Computed values

## Pd2Cu3Ga8 [Cmmm]
r²SCAN results
volume per atom: 15.7 Å3/atom

## AgBSe₂ [No. 2]
r2SCAN+D3(BJ) results
volume per atom: 24.1 Å3/atom